Calculated properties

ordered Cd<sub>0.5</sub>Zn<sub>0.5</sub>Te [P-4m2] | r²SCAN+rVV10 | E<sub>form</sub>: -0.5 eV per atom
Ti13Ta2NbN16 [P4/mmm] | DFT-r2SCAN | G-modulus: 187 GPa | Young's modulus E: 467 GPa